Computed values

When Fe3VTa2 (space group No. 166) is calculated with r2SCAN+rVV10 (remark: doubtful), the magnetization M is 0.9 μ_B/atom.